Computed values

H(ads) on Ru(0001) carrying 1.9 preadsorbed hfac ligands per square nanometre, 1.59 nm² cell, hfac: hexafluoroacetylacetonate by RPBE//rev-vdW-DF2 (remark: the same calculation in rev-vdW-DF2 missed its lab check on clean surfaces; the clean surface's cell may differ in width) -> adsorption energy relative to that on the clean surface (positive = destabilized) -0.11 eV
Al-precovered Rh(211) (5.6 Al per nm²) with adsorbed RhCl(PF₃)₂, 1.78 nm² of surface per periodic cell by optB88-vdW//rev-vdW-DF2 (remark: the same calculation in rev-vdW-DF2 missed its lab check on clean surfaces; an adsorbed state may be short-lived; it may split as it lands; a bond is so stretched that an adsorbate may be little more than its pieces; the clean surface was searched harder than the layer) -> adsorption energy relative to that on the clean surface (positive = destabilized) 0.32 eV
SiHCl$_3$ on Si-terminated Mo$_3$Si(110) with 8.9 preadsorbed Si atoms per nm², 1.35 nm² of surface per periodic cell by rev-vdW-DF2 (remark: this method missed its lab check on clean surfaces; it binds differently on the clean surface) -> adsorption energy relative to that on the clean surface (positive = destabilized) 0.01 eV
SiH3 adsorbed on Si-terminated IrSi(011) (axes b < a < c) precovered with 7.6 Si per nm², 1.57 nm² cell by RPBE//rev-vdW-DF2 (remark: the same calculation in rev-vdW-DF2 missed its lab check on clean surfaces; an adsorbed state may be short-lived) -> adsorption energy relative to that on the clean surface (positive = destabilized) 0.56 eV
MoOCl$_3$ on Al/Mo(110) at an Al precoverage of 14.3 atoms/nm², 1.12 nm² of surface per periodic cell by RPBE//rev-vdW-DF2 (remark: the same calculation in rev-vdW-DF2 missed its lab check on clean surfaces; it may split as it lands; an adsorbed state may be short-lived) -> adsorption energy relative to that on the clean surface (positive = destabilized) 1.20 eV
Co(acac)2 adsorbed on Si-terminated CoSi2(111) precovered with 5.4 Cl per nm², 1.49 nm² cell, acac: acetylacetonate by rev-vdW-DF2 (remark: this method missed its lab check on clean surfaces; it binds differently on the clean surface) -> adsorption energy relative to that on the clean surface (positive = destabilized) -0.51 eV
Si$_2$Cl$_6$ adsorbed at Ni/Si-terminated NiSi(111) with 1.3 nm⁻² of pre-adsorbed iPr-amd, 1.54 nm² cell, iPr-amd: N,N'-diisopropylacetamidinate by optB88-vdW//rev-vdW-DF2 (remark: the same calculation in rev-vdW-DF2 missed its lab check on clean surfaces; the clean surface's cell may differ in width) -> adsorption energy relative to that on the clean surface (positive = destabilized) -0.16 eV
Al(CH$_3$)$_2$ on Al-terminated RuAl(100) with a preadsorbed CO density of 11.2 × 10¹⁴ cm⁻², 1.07 nm² of surface per periodic cell by rev-vdW-DF2 (remark: this method missed its lab check on clean surfaces; the layer rearranges into a higher form than its reference, and a lower one may exist; an adsorbed state may be short-lived; it binds differently on the clean surface) -> adsorption energy relative to that on the clean surface (positive = destabilized) 1.32 eV
BH$_2$ on F/Ir(211) at an F precoverage of 14.6 atoms/nm², 1.09 nm² of surface per periodic cell by r2SCAN+rVV10//rev-vdW-DF2 (remark: the same calculation in rev-vdW-DF2 missed its lab check on clean surfaces; the layer rearranges into a higher form than its reference, and a lower one may exist; an adsorbed state may be short-lived; the layer has a lower arrangement that the search missed) -> adsorption energy relative to that on the clean surface (positive = destabilized) 0.43 eV
TiI₄ adsorbed at 8.8 H nm⁻² precoverage on the Al-terminated γ-TiAl(110) surface, 1.37 nm² of surface per periodic cell by optB88-vdW//rev-vdW-DF2 (remark: the same calculation in rev-vdW-DF2 missed its lab check on clean surfaces; it binds differently on the clean surface) -> adsorption energy relative to that on the clean surface (positive = destabilized) -1.68 eV
ScI$_3$_ad on the Al$_3$Sc(111) facet terminated by both Al and Sc and already bearing CH$_3$ at a surface density of 8.6 nm⁻², 1.16 nm² of surface per periodic cell by optB88-vdW//rev-vdW-DF2 (remark: the same calculation in rev-vdW-DF2 missed its lab check on clean surfaces; it binds differently on the clean surface) -> adsorption energy relative to that on the clean surface (positive = destabilized) 1.94 eV
adsorbed Si$_2$H$_6$ on Si-terminated TaSi$_2$(10$\bar{1}$2) carrying 9.2 pre-adsorbed Cl per nm², 1.53 nm² of surface per periodic cell by r2SCAN+rVV10//rev-vdW-DF2 (remark: the same calculation in rev-vdW-DF2 missed its lab check on clean surfaces; the surface itself rearranges; the layer rearranges into a lower form than its reference; it may split as it lands; an adsorbate has partly split; may include a further rebuilding of the surface; the layer is metastable; it binds differently on the clean surface) -> adsorption energy relative to that on the clean surface (positive = destabilized) 1.31 eV
Cu(hfac)(vtms) adsorbed on Al-terminated θ-CuAl2(001) precovered with 5.5 C2H5 per nm², 1.83 nm² cell, hfac: hexafluoroacetylacetonate, vtms: vinyltrimethylsilane, SiC5H12 by optB88-vdW//rev-vdW-DF2 (remark: the same calculation in rev-vdW-DF2 missed its lab check on clean surfaces; the surface itself rearranges; it may split as it lands; it binds differently on the clean surface) -> adsorption energy relative to that on the clean surface (positive = destabilized) 2.46 eV
SiH2I adsorbed on Si-terminated NbSi2(10-12) precovered with 16.3 F per nm², 1.53 nm² cell by rev-vdW-DF2 (remark: this method missed its lab check on clean surfaces; the surface itself rearranges; the layer rearranges into a higher form than its reference, and a lower one may exist; an adsorbed state may be short-lived; a bond is so stretched that an adsorbate may be little more than its pieces; the layer has a lower arrangement that the search missed; may include a further rebuilding of the surface; the clean surface was searched harder than the layer) -> adsorption energy relative to that on the clean surface (positive = destabilized) 1.71 eV
SiH$_3$CH$_3$ adsorbed on the Si-terminated (111) face of C54-type TiSi$_2$ after preadsorption of 15.4 F atoms per nm², 1.36 nm² of surface per periodic cell by optB88-vdW//rev-vdW-DF2 (remark: the same calculation in rev-vdW-DF2 missed its lab check on clean surfaces; the surface itself rearranges; the layer rearranges into a lower form than its reference; the layer has a lower arrangement that the search missed; may include a further rebuilding of the surface; it binds differently on the clean surface) -> adsorption energy relative to that on the clean surface (positive = destabilized) 0.05 eV
MoF$_5$ adsorbed on the silicon-terminated (112) face of tetragonal MoSi$_2$ already covered with 6.5 chlorine atoms per square nanometer, 1.24 nm² of surface per periodic cell by r2SCAN+rVV10//rev-vdW-DF2 (remark: the same calculation in rev-vdW-DF2 missed its lab check on clean surfaces; the surface itself rearranges; the layer rearranges into a higher form than its reference, and a lower one may exist; may include a further rebuilding of the surface; it binds differently on the clean surface) -> adsorption energy relative to that on the clean surface (positive = destabilized) 1.78 eV